formula  space group  system  theory  remark  result
Pb3S2Se  P-3m1  -  AM05  -  G_VRH 31.53 GPa; isotropic Young's modulus in the Voigt–Reuss–Hill (VRH) scheme 79.28 GPa; elastic stiffness constant C11 94.51 GPa; elastic stiffness constant C12 27.30 GPa; elastic stiffness constant C13 41.54 GPa
Na3OCl  Pm-3m  biaxially strained by +2% in the (001) plane, cell otherwise fixed  LDA  -  average distance from each atom to its closest neighbor 2.399 Å; d_min(Cl–first shell) 3.133 Å; longest Cl bond length in the first coordination shell 3.164 Å
GaAl2BN4  Pmm2  -  PBEsol  doubtful: it includes the strain energy of another functional's geometry  energy relative to the ordered Pm structure -3.138 meV per atom
CuAu-ordered In0.5Ga0.5Sb  -  under uniaxial strain of +0.8% in the [100] direction  PBEsol  -  strain energy Es 0.344 meV per atom; σ_uniaxial (tensile > 0) 0.490 GPa
GaAl6BSb8  P-42m  -  PET-OMAD-S (machine-learned potential)  -  B0 55 GPa
platinum cobalt nickel silicide PtCo2NiSi8  C2/m  -  LDA  -  DOS near EF (about ±0.4 eV) 0.209 states/eV per atom
HfSiC2  P3m1  -  PBE  -  elastic stiffness constant C13 97.69 GPa; elastic stiffness constant C33 360.9 GPa; elastic stiffness constant C44 15.69 GPa; VRH Poisson's ratio 0.361
sodium yttrium oxide NaYO2  R-3m  -  MACE-MPA-0+D3(BJ) (machine-learned potential)  -  formation energy from the elements -3.02 eV/atom